Task: estimate the r2SCAN+rVV10 result for Pb(N3)Br (Pnma).
Answer: calculated smallest direct band-gap energy E_g,dir 3.14 eV

Task: estimate the HSE06 result for ordered Ga0.5Al0.5Sb (I-42d).
Answer: calculated smallest direct band-gap energy E_g,dir 1.50 eV, crystal density 4.85 g/cc and energy above the lowest-energy combination of other phases 4 meV per atom